Calculated properties

With r2SCAN, we obtain for an O atom (bonded to 1 In and 2 Zn at 1.92 to 2.04 Å) in InGaZnO4 (amorphous, low density, 4.75 g/cm³) (melt-quench model no. 1, without defects) (remark: such values missed their lab check; a learned potential made the glass) a quadrupole coupling C_Q of ¹⁷O of -3.75 MHz and a field-gradient asymmetry η of 0.76.